{"formula": "a-InGaZnO4 obtained at a quenching rate of 3 K ps⁻¹", "case": "O atom (bonded to 1 In and 2 Ga; 3.60 Å from the defect) at an O vacancy holding two H (charge 0; as two H on metals; the missing O was bonded to 1 In, 1 Ga and 1 Zn; nearest metals Zn at 2.1 Å, In at 2.1 Å, Zn at 2.7 Å, Ga at 3.0 Å and Ga at 3.1 Å)", "xc": "LAK on r2SCAN geometries", "remark": "such values missed their lab check; a learned potential made the glass", "quadrupole coupling C_Q of ¹⁷O [MHz]": 5.31}